First-principles data

Calculations on the cubic ZnSe(110)/cubic ZnS(110) heterojunction with r2SCAN+rVV10 with HSE06 band edges (remark: this method missed its lab check) yield a conduction band offset E$_{c}$(ZnSe) − E$_{c}$(ZnS) of -0.36 eV.